DFT results

Q: What does rev-vdW-DF2 give for H2 adsorbed on Ru(0001) with a precoverage of 2.0 CH2CHCHCH2 nm⁻² (slab cell with a surface area of 1.02 nm²) (remark: this method missed its lab check on clean surfaces; an adsorbed state may be short-lived; it may split as it lands)?
A: The change in adsorption energy from the clean surface (positive if weaker) is 0.12 eV.